Simulation summary

According to r²SCAN+U, Ti4Fe6O15 in P-1 has a mean atoms-in-molecules (AIM) charge on Fe of 1.65 e, a mean atoms-in-molecules (AIM) charge on Ti of 2.35 e and a mean atoms-in-molecules (AIM) charge on O of -1.28 e.

According to r2SCAN meta-GGA, LaCu6Al6 in Immm has a mean atoms-in-molecules (AIM) charge on La of 1.22 e, a mean atoms-in-molecules (AIM) charge on Cu of -0.90 e and a mean atoms-in-molecules (AIM) charge on Al of 0.70 e.

At the r2SCAN meta-GGA level, Au4Sc3Si2 in C2/m shows a mean atoms-in-molecules (AIM) charge on Sc of 1.66 e, a mean atoms-in-molecules (AIM) charge on Au of -1.30 e and a mean atoms-in-molecules (AIM) charge on Si of 0.10 e.

According to r²SCAN+rVV10, InCdCl3 in Pnma has a mean atoms-in-molecules (AIM) charge on Cd of 1.21 e, a mean atoms-in-molecules (AIM) charge on In of 0.81 e and a mean atoms-in-molecules (AIM) charge on Cl of -0.67 e.

According to r2SCAN meta-GGA, LiSrPdAs2 in I-4m2 has a mean atoms-in-molecules (AIM) charge on Li of 0.86 e, a mean atoms-in-molecules (AIM) charge on Sr of 1.41 e, a mean atoms-in-molecules (AIM) charge on Pd of -0.49 e and a mean atoms-in-molecules (AIM) charge on As of -0.89 e.

At the r²SCAN+rVV10 level, NaI·2H2O in P-1 shows a mean atoms-in-molecules (AIM) charge on Na of 0.88 e, a mean atoms-in-molecules (AIM) charge on O of -1.25 e, a mean atoms-in-molecules (AIM) charge on H of 0.59 e and a mean atoms-in-molecules (AIM) charge on I of -0.74 e.

At the r2SCAN meta-GGA level, IrFe2Si in P4mm shows a mean atoms-in-molecules (AIM) charge on Fe of 0.20 e, a mean atoms-in-molecules (AIM) charge on Ir of -1.19 e and a mean atoms-in-molecules (AIM) charge on Si of 0.78 e.

At the r2SCAN meta-GGA level, CaGd2S2F4 in I4/mmm shows a mean atoms-in-molecules (AIM) charge on Ca of 1.69 e, a mean atoms-in-molecules (AIM) charge on Gd of 2.09 e, a mean atoms-in-molecules (AIM) charge on S of -1.26 e and a mean atoms-in-molecules (AIM) charge on F of -0.84 e.

At the r2SCAN meta-GGA level, Al2Y3Si4 in C2/m shows a mean atoms-in-molecules (AIM) charge on Y of 1.56 e, a mean atoms-in-molecules (AIM) charge on Al of 1.16 e and a mean atoms-in-molecules (AIM) charge on Si of -1.75 e.

At the r2SCAN meta-GGA level, Cu3Sc3GeSi2 in P-62m shows a mean atoms-in-molecules (AIM) charge on Sc of 1.54 e, a mean atoms-in-molecules (AIM) charge on Cu of -0.36 e, a mean atoms-in-molecules (AIM) charge on Ge of -0.93 e and a mean atoms-in-molecules (AIM) charge on Si of -1.30 e.

At the r²SCAN+rVV10 level, PtOF2 in Pca21 shows a mean atoms-in-molecules (AIM) charge on Pt of 1.86 e, a mean atoms-in-molecules (AIM) charge on O of -0.84 e and a mean atoms-in-molecules (AIM) charge on F of -0.51 e.

According to r²SCAN+rVV10, Y3SbS in Pnma has a mean atoms-in-molecules (AIM) charge on Y of 1.32 e, a mean atoms-in-molecules (AIM) charge on Sb of -2.13 e and a mean atoms-in-molecules (AIM) charge on S of -1.83 e.

According to r2SCAN meta-GGA, Al2PbO4 in Ama2 has a mean atoms-in-molecules (AIM) charge on Pb of 1.41 e, a mean atoms-in-molecules (AIM) charge on Al of 2.56 e and a mean atoms-in-molecules (AIM) charge on O of -1.63 e.

At the r2SCAN meta-GGA level, HgCd2O3 in R-3m shows a mean atoms-in-molecules (AIM) charge on Hg of 0.81 e, a mean atoms-in-molecules (AIM) charge on Cd of 1.29 e and a mean atoms-in-molecules (AIM) charge on O of -1.13 e.

According to r2SCAN meta-GGA, Rh3PuB2 in P6/mmm has a mean atoms-in-molecules (AIM) charge on Pu of 1.21 e, a mean atoms-in-molecules (AIM) charge on Rh of -0.36 e and a mean atoms-in-molecules (AIM) charge on B of -0.06 e.

At the r2SCAN meta-GGA level, Zn4Ag2Cu3 in C2/m shows a mean atoms-in-molecules (AIM) charge on Cu of -0.07 e, a mean atoms-in-molecules (AIM) charge on Ag of -0.32 e and a mean atoms-in-molecules (AIM) charge on Zn of 0.22 e.

At the r2SCAN meta-GGA level, NiPtZnIn in F-43m shows a mean atoms-in-molecules (AIM) charge on Ni of -0.10 e, a mean atoms-in-molecules (AIM) charge on Pt of -1.11 e, a mean atoms-in-molecules (AIM) charge on Zn of 0.48 e and a mean atoms-in-molecules (AIM) charge on In of 0.73 e.

At the r2SCAN meta-GGA level, SrP2 in P21/m shows a mean atoms-in-molecules (AIM) charge on Sr of 1.41 e and a mean atoms-in-molecules (AIM) charge on P of -0.70 e.

At the r2SCAN meta-GGA level, PtNi in I4/mmm shows a mean atoms-in-molecules (AIM) charge on Ni of 0.33 e and a mean atoms-in-molecules (AIM) charge on Pt of -0.33 e.

At the r2SCAN meta-GGA level, Y2GaSe in R-3m shows a mean atoms-in-molecules (AIM) charge on Y of 1.67 e, a mean atoms-in-molecules (AIM) charge on Ga of -1.82 e and a mean atoms-in-molecules (AIM) charge on Se of -1.51 e.

At the r2SCAN meta-GGA level, PdRuAs6 in C2/m shows a mean atoms-in-molecules (AIM) charge on Ru of 0.02 e, a mean atoms-in-molecules (AIM) charge on Pd of -0.12 e and a mean atoms-in-molecules (AIM) charge on As of 0.02 e.

According to r2SCAN meta-GGA, ZrB12 in Fm-3m has a mean atoms-in-molecules (AIM) charge on Zr of 2.00 e and a mean atoms-in-molecules (AIM) charge on B of -0.17 e.

At the r²SCAN+U+rVV10 level, MoCs2I5Br in I4mm shows a mean atoms-in-molecules (AIM) charge on Cs of 0.83 e, a mean atoms-in-molecules (AIM) charge on Mo of 1.30 e, a mean atoms-in-molecules (AIM) charge on I of -0.46 e and a mean atoms-in-molecules (AIM) charge on Br of -0.67 e.

According to r2SCAN meta-GGA, AuLa4NaO8 in Cmmm has a mean atoms-in-molecules (AIM) charge on Na of 0.87 e, a mean atoms-in-molecules (AIM) charge on La of 2.12 e, a mean atoms-in-molecules (AIM) charge on Au of 1.01 e and a mean atoms-in-molecules (AIM) charge on O of -1.29 e.

According to r2SCAN meta-GGA, ordered LaOI0.5Cl0.5 in P4mm has a mean atoms-in-molecules (AIM) charge on La of 2.10 e, a mean atoms-in-molecules (AIM) charge on O of -1.35 e, a mean atoms-in-molecules (AIM) charge on I of -0.71 e and a mean atoms-in-molecules (AIM) charge on Cl of -0.80 e.

According to r2SCAN meta-GGA, Au3In2Sb2 in C2/m has a mean atoms-in-molecules (AIM) charge on Au of -0.70 e, a mean atoms-in-molecules (AIM) charge on In of 0.72 e and a mean atoms-in-molecules (AIM) charge on Sb of 0.33 e.

According to r2SCAN meta-GGA, Ga5CoDy in P4/mmm has a mean atoms-in-molecules (AIM) charge on Dy of 1.36 e, a mean atoms-in-molecules (AIM) charge on Co of -0.57 e and a mean atoms-in-molecules (AIM) charge on Ga of -0.16 e.

At the r²SCAN+rVV10 level, ThSnI6 in P-31c shows a mean atoms-in-molecules (AIM) charge on Th of 2.23 e, a mean atoms-in-molecules (AIM) charge on Sn of 1.02 e and a mean atoms-in-molecules (AIM) charge on I of -0.54 e.

At the r2SCAN meta-GGA level, Zn2TiSi in P4/mmm shows a mean atoms-in-molecules (AIM) charge on Ti of 1.22 e, a mean atoms-in-molecules (AIM) charge on Zn of -0.19 e and a mean atoms-in-molecules (AIM) charge on Si of -0.85 e.

According to r2SCAN meta-GGA, NbUAgO6 in P-31c has a mean atoms-in-molecules (AIM) charge on Ag of 0.82 e, a mean atoms-in-molecules (AIM) charge on U of 2.97 e, a mean atoms-in-molecules (AIM) charge on Nb of 2.80 e and a mean atoms-in-molecules (AIM) charge on O of -1.10 e.

At the r²SCAN+rVV10 level, GaSiTe in R-3m shows a mean atoms-in-molecules (AIM) charge on Ga of 0.51 e, a mean atoms-in-molecules (AIM) charge on Si of -0.01 e and a mean atoms-in-molecules (AIM) charge on Te of -0.49 e.

According to r2SCAN meta-GGA, Cu11Y3 in Immm has a mean atoms-in-molecules (AIM) charge on Y of 1.71 e and a mean atoms-in-molecules (AIM) charge on Cu of -0.47 e.